LaScO2Te (I4mm) | PBEsol | volumetric mass density: 6.114 g cm⁻³ | avg. NN distance r_NN: 2.415 Å | lattice parameter along the a axis: 3.879 Å | lattice constant c: 12.40 Å | mean distance between the scandium site and the 4 closest atoms: 2.108 Å
tetragonal Y2Zr2Ag (I4/mmm) | r2SCAN | volumetric mass density: 6.199 g cm⁻³ | avg. NN distance r_NN: 3.145 Å | lattice parameter along the a axis: 3.398 Å | lattice constant c: 21.73 Å | mean distance between the yttrium site and the 12 closest atoms: 3.307 Å
zinc-blende CdS (F-43m), -0.5% uniaxial strain along [001] | r2SCAN | volumetric mass density: 4.715 g cm⁻³ | avg. NN distance r_NN: 2.547 Å | shortest Cd nearest-neighbour distance: 2.547 Å | maximum first-shell bond length around cadmium: 2.547 Å | average transverse strain: 0.212 %; vs lab value: unstrained CdS (sphalerite, F-43m): density 4.826 g/cm³
cubic BaY2O4 (barium yttrium oxide) (Fd-3m), +0.75% biaxial strain in the (110) plane | r2SCAN | volumetric mass density: 5.065 g cm⁻³ | avg. NN distance r_NN: 2.336 Å | shortest O nearest-neighbour distance: 2.302 Å | maximum first-shell bond length around oxygen: 2.523 Å | ε_⊥ (normal to the (110) plane): -0.746 %
hexagonal NaLuO2 (P6_3/mmc) | r2SCAN | volumetric mass density: 7.184 g cm⁻³ | avg. NN distance r_NN: 2.309 Å | lattice parameter along the a axis: 3.314 Å | lattice constant c: 11.18 Å | mean distance between the sodium site and the 6 closest atoms: 2.511 Å
rhombohedral SbLaO3 (R3m) | PBEsol | volumetric mass density: 5.016 g cm⁻³ | avg. NN distance r_NN: 2.048 Å | lattice parameter along the a axis: 6.546 Å | lattice constant c: 8.261 Å | mean distance between the lanthanum site and the 6 closest atoms: 2.432 Å
monoclinic Pt6SiGe3 (C2/m) | r2SCAN | volumetric mass density: 14.84 g cm⁻³ | avg. NN distance r_NN: 2.556 Å | lattice parameter along the a axis: 12.30 Å | cell parameter along the b axis: 3.373 Å | lattice constant c: 7.641 Å | lattice angle β of the conventional cell: 90.32 °
Rb2MnPbS4 (I-42m) | HSE06 (remark: not the ground state) | volumetric mass density: 4.142 g cm⁻³ | avg. NN distance r_NN: 2.723 Å | lattice parameter along the a axis: 8.136 Å | lattice constant c: 6.799 Å | mean distance between the lead site and the 4 closest atoms: 2.500 Å
tetragonal Ca3SbBr2Cl (P4/mmm) | r2SCAN | volumetric mass density: 3.274 g cm⁻³ | avg. NN distance r_NN: 3.010 Å | lattice parameter along the a axis: 6.021 Å | lattice constant c: 6.118 Å | average distance from Br to its 4 nearest neighbors: 3.035 Å | average distance from Cl to its 4 nearest neighbors: 3.010 Å
tetragonal Ba4MgZn3Ge4 (I-42m) | r2SCAN | volumetric mass density: 5.448 g cm⁻³ | avg. NN distance r_NN: 2.920 Å | lattice parameter along the a axis: 6.466 Å | lattice constant c: 15.46 Å | average distance from Mg to its 4 nearest neighbors: 2.765 Å | average distance from Zn to its 4 nearest neighbors: 2.722 Å
tetragonal ScBiS (P4/nmm) | r2SCAN | volumetric mass density: 6.684 g cm⁻³ | avg. NN distance r_NN: 2.638 Å | lattice parameter along the a axis: 4.148 Å | lattice constant c: 8.258 Å | mean distance between the bismuth site and the 4 closest atoms: 2.933 Å
monoclinic Zn2Sn2SbP3 (C2) | r2SCAN | volumetric mass density: 4.919 g cm⁻³ | avg. NN distance r_NN: 2.450 Å | lattice parameter along the a axis: 13.01 Å | cell parameter along the b axis: 5.811 Å | lattice constant c: 5.821 Å | lattice angle β of the conventional cell: 116.6 °